Computed values

| Compound | Symmetry | System | Functional | Remark | Result |
|---|---|---|---|---|---|
| CuBaSbF | P4/nmm | (100) surface plane, film thickness 6.8 Å | DFT-PBE | - | density of states N(E) averaged over approximately E_F ± 0.2 eV 0.611 states/eV per atom |
| Zn₃Mn | P6₃/mmc | (0001) surface plane, film thickness 6.5 Å | DFT-PBE | doubtful | density of states N(E) averaged over approximately E_F ± 0.2 eV 0.429 states/eV per atom; spin polarisation near the Fermi level -12.01 % |
| Sr₂CuO₃ (distrontium cuprate) | Immm | (010) surface plane, film thickness 5.9 Å | DFT-PBE | - | density of states N(E) averaged over approximately E_F ± 0.2 eV 0.324 states/eV per atom |
| TiSi2-type titanium digermanide | - | (010) surface plane, film thickness 13.0 Å | PBE+rVV10L | - | density of states N(E) averaged over approximately E_F ± 0.2 eV 0.486 states/eV per atom |
| PtZrGe₂ | Pmn2₁ | - | DFT-PBEsol | - | density of states N(E) averaged over approximately E_F ± 0.2 eV 0.410 states/eV per atom |
| Ga3N2As | I-4m2 | (100) surface, 7.0 Å film | DFT-PBE | - | density of states N(E) averaged over approximately E_F ± 0.2 eV 0.091 states/eV per atom |
| rock salt zirconium carbide | Fm3̄m | (001) surface plane, film thickness 11.7 Å | DFT-r2SCAN | - | density of states N(E) averaged over approximately E_F ± 0.2 eV 0.143 states/eV per atom |
| NiSi₂ (nickel disilicide) | Fm3̄m | - | optB88-vdW | - | density of states N(E) averaged over approximately E_F ± 0.2 eV 0.292 states/eV per atom; mean Fermi speed 6.925 10⁵ m/s |